gaseous Co(MeCp)⁺, quartet, cation of: (methylcyclopentadienyl)cobalt | ωB97X-D3(BJ) | shortest central atom–ligand distance d(Co–C) 2.116 Å | longest center-to-ligand Co–C distance 2.209 Å
gas-phase S atom loss from TiS⁺ to form Ti⁺ | ωB97M-V//ωB97X-D3(BJ) (remark: not checked against measurements; unsure, as CCSD(T) disagrees) | D(0 K) 3.96 eV